Simulation summary

We ran DFT-PBE on Nb substituting for Ta in beta-TaNO (space group P21/c) (1 in 8) and found that its ΔE_sub is 0.5 eV.